Ag2HgGeTeS3 (P1); HSE06; calculated VBM–CBM gap 1.37 eV
AlB3N3P (Imm2); HSE06+D3(BJ); calculated VBM–CBM gap 0.00 eV